We ran LAK ΔSCF on r²SCAN geometries on an O atom (neighbours Ga at 1.91 Å (which has 4 O), Ga at 1.92 Å (4 O), Ga at 1.95 Å (5 O); 1.63 Å from the defect) at an O vacancy (charge +2; the missing O was bonded to 2 Ga and 1 Zn; nearest metals Ga at 1.8 Å, Zn at 2.4 Å, Ga at 2.5 Å, Ga at 3.2 Å and Ga at 3.5 Å) in a-GaZnO (Ga:Zn = 5:1) (remark: not checked against measurements; a learned potential made the glass; without the cell's charged background, about 0.2 eV higher per unit of positive charge) and found that its O 1s core-level shift (CLS) from the mean O binding energy in the pristine film is 0.53 eV.

We ran RPBE//r²SCAN+rVV10 on the reaction H2O(g) + H* → OH* + H2(g) (exchange with a surface group; the molecule's H atom bonds to the surface group's H atom, and the rest of the molecule stays on the surface) at a surface Al atom on otherwise pristine AlN(11-20) surface (1.07 nm² cell) (remark: not checked against measurements) and found that its pre-reaction adsorption energy (negative = energetically favorable) is -1.44 eV, its ΔE_rxn (separated reactants → separated products) is -0.40 eV, its reaction energy from isolated reactants to adsorbed products (before desorption) is -0.42 eV and its ΔE_des (gaseous product) is 0.02 eV.

We ran HSE06 (partly with r²SCAN force constants) + T-matrix and Boltzmann transport on B_O in periclase (MgO) (neutral, 3 unpaired electrons, 1e20 defects/cm³) (remark: the same calculation in r2SCAN missed its lab check; leaves out scattering by the defect's spin or reorientation) and found that its lattice thermal conductivity κ_L at 300 K for a boundary mean free path of 20 nm is 17.3 W/m-K, its lattice thermal conductivity κ_L at 300 K for a boundary mean free path of 100 nm is 27.7 W/m-K and its lattice thermal conductivity κ_L at 300 K for a boundary mean free path of 1000 nm is 38.0 W/m-K.

When a Ga vacancy near the a-HfO2/a-InGaZnO4 heterojunction (1.0 Å into the amorphous InGaZnO4 from interface 1) is calculated with HISS (remark: one site in one model; a metastable level in HSE06; includes a wider rearrangement of the stack; an unsure charge correction; the same calculation in HSE06 missed its lab check), the defect level (+3/+2) above E_V of a-InGaZnO4 is 2.02 eV.

We ran rev-vdW-DF2 on Ni(dmap)2 adsorbed on Al/Ni-terminated NiAl(110) precovered with 1.2 dmap per nm² (1.64 nm² cell, dmap: 1-dimethylamino-2-propoxide) (remark: the layer has a lower arrangement that the search missed; the search may have missed a lower arrangement of the layer) and found that its total net Bader charge summed over the adsorbate atoms is -0.91 e, its adsorption-induced work function change is -0.58 eV and its highest adsorbate normal-mode frequency (harmonic approximation) is 3076 cm⁻¹.

We ran r2SCAN meta-GGA on a Zn atom (bonded to 4 O; 2.70 Å from the defect) at an O vacancy holding two H (charge 0; as two H on metals; the missing O was bonded to 2 In and 2 Zn; nearest metals In at 2.2 Å, In at 2.2 Å, Zn at 2.4 Å, Zn at 3.1 Å and Zn at 3.1 Å) in amorphous In-Ga-Zn oxide (In:Ga:Zn = 2:1:3) (remark: not checked against measurements; a learned potential made the glass; with the core hole its sign may differ) and found that its initial-state Zn 1s core-level binding energy shift relative to the Zn average in the defect-free film is 0.29 eV and its Zn 1s binding energy shift without final-state effects, relative to the same atom in the absence of the defect is 0.07 eV.

When the C_O–W_Hf pair in monoclinic HfO2 (charge -2, spin 1, on the O site with 4 Hf at a mean 2.20 Å, about C1 symmetry) is calculated with r²SCAN on HSE06 geometries, the combined contribution of all carbon atoms to the net spin magnetisation is 0.09 electrons, the combined contribution of all hafnium atoms to the net spin magnetisation is 0.19 electrons, the combined contribution of all oxygen atoms to the net spin magnetisation is 0.38 electrons and the combined contribution of all tungsten atoms to the net spin magnetisation is 1.34 electrons.

We ran r²SCAN+rVV10 on polar orthorhombic (Pca21) Hf0.5Zr0.5O2 with Ge on 3.12% of the cation sites and Ti on 3.12% of the cation sites (stress-free, one quasi-random Hf15Zr15GeTiO64 cell, uniform polarization reversal with oxygen crossing the cation planes, through Pbcm) (remark: not checked against measurements) and found that its activation barrier for ferroelectric switching is 145.3 meV per formula unit, its energy of the polarization-reversed state with respect to the starting state, for a fixed dopant arrangement is 0.0 meV per formula unit and its P_s = ΔP/2 along the c axis is 72.7 μC cm⁻².

When CF3C(O)CHC(CF)O adsorbed on Al/Cu-terminated η2-CuAl(001) (axes b < c < a) is calculated with RPBE//rev-vdW-DF2 (remark: the same calculation in rev-vdW-DF2 missed its lab check), the formation energy referenced to gas-phase H2O, CH4, HF and H2 is 9.37 eV.

We ran optB88-vdW on rev-vdW-DF2 geometries on an ordered monolayer of the carboxylic acid C9H18O2 (R-COOH → RCOO* + ½ H2, R = octyl) on Pd(111) (clean surface) (remark: not checked against measurements; r2SCAN+rVV10's magnetism here may be an artefact; a small difference, which magnifies errors) and found that its differential reaction energy per molecule from 3.81 to 4.36 molecules/nm² (negative = favorable) is -0.9 eV and its differential reaction energy per molecule from 4.36 to 5.09 molecules/nm² (negative = favorable) is -1.0 eV.

We ran HSE06 on r²SCAN geometries on an O atom (bonded to 1 In and 2 Ga; 3.04 Å from the defect) at interstitial H (charge -1; as a hydroxyl; nearest metals Ga at 2.4 Å, In at 2.5 Å, In at 2.6 Å, Ga at 3.1 Å and In at 3.2 Å) in amorphous In-Ga oxide (In:Ga = 1:1) (remark: such values missed their lab check; a learned potential made the glass; metals trap two of the electrons, and in HSE06 such forms are almost never as stable as charge +1; includes a lasting rearrangement of the glass) and found that its ¹⁷O quadrupolar coupling constant C_Q is 4.88 MHz.

When an ordered monolayer of the phosphonic acid C7H9O3P (R-PO(OH)2 → RPO3H* + ½ H2, R = benzyl) on clean RuAl(110) surface is calculated with rev-vdW-DF2 (remark: this kind of calculation missed its lab check; r2SCAN+rVV10's magnetism here may be an artefact), the preferred areal density based on per-molecule energy (3.19 versus 3.99) is 3.19 molecules/nm².

We ran LAK on r²SCAN geometries on an O atom (bonded to 2 In and 1 Ga; 3.96 Å from the defect) at interstitial H (charge -1; as H on metal; nearest metals Ga at 1.5 Å, Ga at 2.7 Å, Ga at 2.8 Å, Ga at 2.9 Å and Ga at 3.1 Å) in a-InGaO (In:Ga = 1:5) (remark: such values missed their lab check; a learned potential made the glass; usually not the lowest form at this charge) and found that its ¹⁷O quadrupolar coupling constant C_Q is -3.63 MHz.

We ran r2SCAN meta-GGA on a Ga atom (bonded to 4 O; 2.55 Å from the defect) at an O vacancy (charge +2; the missing O was bonded to 3 Ga; nearest metals Ga at 2.0 Å, Ga at 2.2 Å, Ga at 2.6 Å, Ga at 3.1 Å and Ga at 3.4 Å) in amorphous Ga2O3 (remark: not checked against measurements; a learned potential made the glass; without the cell's charged background, about 0.2 eV higher per unit of positive charge; with the core hole its sign may differ) and found that its initial-state Ga 1s core-level binding energy shift relative to the Ga average in the defect-free film is 0.57 eV and its Ga 1s binding energy shift without final-state effects, relative to the same atom in the absence of the defect is 0.68 eV.

We ran HSE06-D3(BJ) on r²SCAN+rVV10 geometries on a HfSSe (Se-Hf-S from the bottom) on SnS2 bilayer with the SnS2 layer on AbC and the HfSSe layer on BcA sites (sites lettered from the bottom, anions in capitals, strained to a common lattice) (remark: not checked against measurements) and found that its potential step (top vacuum minus bottom vacuum) is 90.6 mV.

When interstitial Pt in amorphous InGaZnO4 (charge +4, Fermi level at mid-gap, mean over cells' lowest sites) is calculated with r2SCAN meta-GGA (remark: not checked against measurements; a learned potential made the glass), the solution energy with bulk platinum as the reference state is 1.52 eV and the solution energy relative to an isolated Pt atom is -4.15 eV.

When Pd at the Σ11 (332)[1-10] symmetric tilt grain boundary in fcc Cu (one solute atom per 1.20 nm²) is calculated with RPBE (remark: only its sign in r2SCAN was checked against measurements), the Rice-Wang embrittlement energy per solute atom, signed negative for embrittlers and positive for cohesion enhancers, solute at its lowest-energy site on either fracture surface is 0.06 eV.

When a shorted capacitor of wurtzite Zn0.67Mg0.33O (0001) between Ta(110) electrodes (8 cation planes thick, ordered alloy with zigzag chains of the rarer cation, bcc Ta strained to fit the film, single domain) is calculated with PBEsol on r²SCAN+rVV10 geometries (remark: not checked against measurements; an interface reacted; carriers spilled into the film in r2SCAN+rVV10, so barriers and fields reflect a pinned band edge, not the interface), the out-of-plane E-field in the film (negative if depolarizing) is 0.2 MV/cm.

We ran DD-RSH-CAM on Pt_i in normal spinel MgAl2O4 (remark: a lower state may be missing; a further charge may be stable; this method missed its lab check) and found that its lower limit of the stable charge states is -2 e.

We ran r²SCAN+rVV10 on a free-standing (10-10) film of 4 cation layers cut from hexagonal (P-3m1) La2O3 (indexed on a 3.9 × 3.9 × 6.1 Å cell, 2×1 cell, with 5 H2O taken up on each face per 48 Å² cell) (remark: not checked against measurements) and found that its cation sublattice layer spacing L1–L2 (L1 at the surface, both faces averaged) is 3.490 Å and its cation sublattice layer spacing L2–L3 (L1 at the surface, both faces averaged) is 3.411 Å.

We ran PBEsol on r²SCAN geometries on Pd_Si in RhSi (Pnma, no. 62) (remark: not checked against measurements) and found that its Pd impurity formation energy, referenced to bulk Pd and bulk Si is 3.10 eV.

When a polar orthorhombic Hf0.5Zr0.5O2(111) thin film (space group Pca2_1) with rhodium (111) top and bottom electrodes shorted together (6 cation planes thick, ordered alloy, fcc Rh strained to fit the film, abrupt single-domain model, polarization counted from cubic fluorite, with 1 O added for each outermost cation at its top interface) is calculated with r²SCAN+rVV10 (remark: not checked against measurements), the ferroelectric modulation of the two-interface mean electron barrier (P↑ minus P↓) is 0.07 eV, the [E(P↑) − E(P↓)]/A is -0.61 J/m2 and the V_TE at which both polarities are equally favorable in energy (first-order estimate) is 0.97 V.

We ran rev-vdW-DF2//r²SCAN+rVV10 on the ligand transfer F* + SiCl4 → Cl* + SiFCl3, which hands Cl to a top Zr atom (originally bonded to 6 F; already with 2 Cl in place of as many F) on (100) surface of β-ZrF4 (1.54 nm² cell) (remark: not checked against measurements) and found that its adsorption energy of the reactant in the initial state, negative when bound is -0.41 eV and its reaction energy from the separated reactants to the adsorbed products, before desorption is 0.42 eV.

When W substituting for Si at the (101) twin boundary in MnP-type NiSi (one solute atom per 1.01 nm²) is calculated with RPBE (remark: not checked against measurements; the fracture surfaces are metastable; may depend strongly on the coverage), the Rice-Wang change in work of separation per solute atom, solute left in its as-cleaved position (negative if embrittling) is 0.19 eV.